First-principles data

At the r2SCAN meta-GGA level, B1 Ru1 V1 (P-62m) shows an absolute value of the nuclear quadrupole coupling constant of ruthenium of 85.5 MHz and a frequency of the uppermost Ru NQR line of 25.6 MHz. At the r2SCAN meta-GGA level, Al3 Ca2 Ge1 Pt4 (P-4m2) shows a reflectance (λ = 450 nm) of 56 %, a reflectance (λ = 550 nm) of 64 %, a reflectance (λ = 633 nm) of 61 % and a reflectance (λ = 650 nm) of 62 %.